scalar-relativistic CCSD(T) run on an isolated pair of neutral Al and V atoms, lowest electronic state found, spin-unrestricted (remark: unlike r2SCAN's) finished: number of unpaired electrons (n_α − n_β) at r = 0.8 Å = 2, number of unpaired electrons (n_α − n_β) at r = 1 Å = 4